DFT results

Formula & Case & Method & Remark & Result \\
\hline
adsorbed layer of (CH$_{3}$)$_{3}$CN on Al-terminated Al$_{3}$Ta(110) & simulation cell of 1.4 nm² in the surface plane & rev-vdW-DF2 & not checked against measurements & ΔE$_{f}$ per adsorbate at θ = 0.7 nm⁻² (ref. CH$_{4}$(g), NH$_{3}$(g), H$_{2}$(g)) 1.54 eV; ΔE$_{f}$ per adsorbate at θ = 1.4 nm⁻² (ref. CH$_{4}$(g), NH$_{3}$(g), H$_{2}$(g)) 1.50 eV; ΔE$_{f}$ per adsorbate at θ = 2.2 nm⁻² (ref. CH$_{4}$(g), NH$_{3}$(g), H$_{2}$(g)) 1.67 eV; ΔE$_{f}$ per adsorbate at θ = 2.9 nm⁻² (ref. CH$_{4}$(g), NH$_{3}$(g), H$_{2}$(g)) 1.76 eV; ΔE$_{f}$ per adsorbate at θ = 3.6 nm⁻² (ref. CH$_{4}$(g), NH$_{3}$(g), H$_{2}$(g)) 2.02 eV; ΔE$_{f}$ per adsorbate at θ = 4.3 nm⁻² (ref. CH$_{4}$(g), NH$_{3}$(g), H$_{2}$(g)) 2.28 eV \\
an adlayer of NH on Si-terminated hexagonal MoSi2(10-11) & 1.07 nm² cell & rev-vdW-DF2 & not checked against measurements & integral formation energy per adsorbate at 0.9 nm⁻², NH$_{3}$(g)/H$_{2}$(g) references -0.66 eV; integral formation energy per adsorbate at 5.6 nm⁻², NH$_{3}$(g)/H$_{2}$(g) references -0.68 eV; integral formation energy per adsorbate at 7.5 nm⁻², NH$_{3}$(g)/H$_{2}$(g) references -0.66 eV; integral formation energy per adsorbate at 9.4 nm⁻², NH$_{3}$(g)/H$_{2}$(g) references -0.63 eV; integral formation energy per adsorbate at 11.2 nm⁻², NH$_{3}$(g)/H$_{2}$(g) references -0.56 eV \\
CN* adlayer on HfSi(210) (Si termination, b < c < a) & simulation cell of 1.07 nm² in the surface plane & rev-vdW-DF2 & not checked against measurements; the surface itself rearranges & ΔE$_{f}$ per adsorbate at θ = 6.5 nm⁻² (ref. CH$_{4}$(g), NH$_{3}$(g), H$_{2}$(g)) 2.28 eV \\
atomic N adlayer on Si-terminated TiSi(210) (b < c < a) & simulation cell of 0.97 nm² in the surface plane & RPBE//rev-vdW-DF2 & not checked against measurements; the surface itself rearranges; lies above a mixture of thinner and denser layers in rev-vdW-DF2; may be far too high, as forms that rebuild the surface were set aside & integral formation energy per adsorbate at 12.3 nm⁻², referred to gaseous N$_{2}$ -0.44 eV \\
adlayer of Cl* on ScSi(010) (Sc/Si termination, c < a < b) & simulation cell of 1.16 nm² in the surface plane & rev-vdW-DF2 & not checked against measurements; the surface itself rearranges; the program warned about an electronic state & integral formation energy per adsorbate at 8.6 nm⁻², referred to gaseous Cl$_{2}$ -2.78 eV; integral formation energy per adsorbate at 10.3 nm⁻², referred to gaseous Cl$_{2}$ -2.55 eV \\
an adlayer of N(CH3)2 on Mo(321) & 1.11 nm² cell & rev-vdW-DF2 & - & ΔE$_{f}$ per adsorbate at θ = 0.9 nm⁻² (ref. CH$_{4}$(g), NH$_{3}$(g), H$_{2}$(g)) 0.02 eV; ΔE$_{f}$ per adsorbate at θ = 1.8 nm⁻² (ref. CH$_{4}$(g), NH$_{3}$(g), H$_{2}$(g)) 0.00 eV; ΔE$_{f}$ per adsorbate at θ = 2.7 nm⁻² (ref. CH$_{4}$(g), NH$_{3}$(g), H$_{2}$(g)) -0.01 eV; ΔE$_{f}$ per adsorbate at θ = 3.6 nm⁻² (ref. CH$_{4}$(g), NH$_{3}$(g), H$_{2}$(g)) 0.08 eV; ΔE$_{f}$ per adsorbate at θ = 4.5 nm⁻² (ref. CH$_{4}$(g), NH$_{3}$(g), H$_{2}$(g)) 0.33 eV; ΔE$_{f}$ per adsorbate at θ = 5.4 nm⁻² (ref. CH$_{4}$(g), NH$_{3}$(g), H$_{2}$(g)) 0.64 eV \\
layer of adsorbed cyclopentadienyl (Cp) on the Si-terminated (110) surface of Mo$_{3}$Si & simulation cell of 1.35 nm² in the surface plane & r²SCAN+rVV10//rev-vdW-DF2 & not checked against measurements & integral formation energy per adsorbate at 0.7 nm⁻², CH$_{4}$(g)/H$_{2}$(g) references 5.91 eV; integral formation energy per adsorbate at 1.5 nm⁻², CH$_{4}$(g)/H$_{2}$(g) references 5.92 eV; integral formation energy per adsorbate at 2.2 nm⁻², CH$_{4}$(g)/H$_{2}$(g) references 5.95 eV; integral formation energy per adsorbate at 3.0 nm⁻², CH$_{4}$(g)/H$_{2}$(g) references 5.97 eV; integral formation energy per adsorbate at 3.7 nm⁻², CH$_{4}$(g)/H$_{2}$(g) references 6.24 eV; integral formation energy per adsorbate at 4.4 nm⁻², CH$_{4}$(g)/H$_{2}$(g) references 6.42 eV \\
BH adsorbed on Ru(10$\bar{1}$1) & simulation cell of 0.93 nm² in the surface plane & rev-vdW-DF2 & lies above a mixture of thinner and denser layers in rev-vdW-DF2 & integral formation energy per adsorbate at 19.4 nm⁻², BH$_{3}$(g)/H$_{2}$(g) references -1.79 eV \\
an adlayer of atomic C on Al-terminated Al3Ti(110) & 1.4 nm² cell & optB88-vdW//rev-vdW-DF2 & not checked against measurements; the surface itself rearranges & integral formation energy per adsorbate at 10.7 nm⁻², CH$_{4}$(g)/H$_{2}$(g) references 1.61 eV; integral formation energy per adsorbate at 12.1 nm⁻², CH$_{4}$(g)/H$_{2}$(g) references 1.60 eV; integral formation energy per adsorbate at 12.9 nm⁻², CH$_{4}$(g)/H$_{2}$(g) references 1.64 eV \\
CN adsorbed on W(110) & simulation cell of 1.14 nm² in the surface plane & RPBE//rev-vdW-DF2 & a forced packing, past saturation & ΔE$_{f}$ per adsorbate at θ = 7.9 nm⁻² (ref. CH$_{4}$(g), NH$_{3}$(g), H$_{2}$(g)) 1.77 eV \\
atomic nitrogen on the Si-terminated (011) face of RhSi with the MnP structure (lattice axes b < a < c) & simulation cell of 1.58 nm² in the surface plane & r²SCAN+rVV10//rev-vdW-DF2 & not checked against measurements; the surface itself rearranges; may be too high, as it was run without spin & integral formation energy per adsorbate at 10.1 nm⁻², referred to gaseous N$_{2}$ 0.43 eV \\
C$_{2}$H$_{5}$ adlayer on the Al/Sc-terminated Al$_{3}$Sc(111) surface & simulation cell of 1.16 nm² in the surface plane & optB88-vdW//rev-vdW-DF2 & not checked against measurements & integral formation energy per adsorbate at 0.9 nm⁻², CH$_{4}$(g)/H$_{2}$(g) references 0.93 eV; integral formation energy per adsorbate at 1.7 nm⁻², CH$_{4}$(g)/H$_{2}$(g) references 0.93 eV; integral formation energy per adsorbate at 3.4 nm⁻², CH$_{4}$(g)/H$_{2}$(g) references 0.94 eV; integral formation energy per adsorbate at 5.2 nm⁻², CH$_{4}$(g)/H$_{2}$(g) references 1.06 eV; integral formation energy per adsorbate at 6.0 nm⁻², CH$_{4}$(g)/H$_{2}$(g) references 1.15 eV; integral formation energy per adsorbate at 6.9 nm⁻², CH$_{4}$(g)/H$_{2}$(g) references 1.24 eV \\
adlayer of atomic Ti on Si/Ti-terminated C54-TiSi2(131) (axes a < b < c) & simulation cell of 1.11 nm² in the surface plane & optB88-vdW//rev-vdW-DF2 & not checked against measurements; the surface itself rearranges; lies above a mixture of thinner and denser layers in rev-vdW-DF2; the program warned about an electronic state & mean energy of formation per adsorbate from Ti(s) at 5.4 per nm² 0.25 eV; mean energy of formation per adsorbate from Ti(s) at 7.2 per nm² 0.23 eV \\
an adlayer of Cp on Si-terminated tetragonal WSi2(112) & 1.66 nm² cell & optB88-vdW//rev-vdW-DF2 & not checked against measurements; the surface itself rearranges; at best metastable in rev-vdW-DF2; a forced packing, past saturation & integral formation energy per adsorbate at 5.4 nm⁻², CH$_{4}$(g)/H$_{2}$(g) references 5.76 eV \\
Si-terminated PtSi(011) bearing a CH$_{3}$C adlayer (axes b < a < c) & simulation cell of 1.58 nm² in the surface plane & r²SCAN+rVV10//rev-vdW-DF2 & not checked against measurements & integral formation energy per adsorbate at 0.6 nm⁻², CH$_{4}$(g)/H$_{2}$(g) references 2.54 eV \\
CH$_{3}$O adsorbed on Ni(111) & simulation cell of 0.85 nm² in the surface plane & RPBE//rev-vdW-DF2 & not checked against measurements & ΔE$_{f}$ per adsorbate at θ = 1.2 nm⁻² (ref. CH$_{4}$(g), H$_{2}$O(g), H$_{2}$(g)) 1.36 eV; ΔE$_{f}$ per adsorbate at θ = 2.4 nm⁻² (ref. CH$_{4}$(g), H$_{2}$O(g), H$_{2}$(g)) 1.41 eV; ΔE$_{f}$ per adsorbate at θ = 4.7 nm⁻² (ref. CH$_{4}$(g), H$_{2}$O(g), H$_{2}$(g)) 1.46 eV; ΔE$_{f}$ per adsorbate at θ = 5.9 nm⁻² (ref. CH$_{4}$(g), H$_{2}$O(g), H$_{2}$(g)) 1.61 eV; ΔE$_{f}$ per adsorbate at θ = 7.1 nm⁻² (ref. CH$_{4}$(g), H$_{2}$O(g), H$_{2}$(g)) 1.74 eV; ΔE$_{f}$ per adsorbate at θ = 8.3 nm⁻² (ref. CH$_{4}$(g), H$_{2}$O(g), H$_{2}$(g)) 1.84 eV \\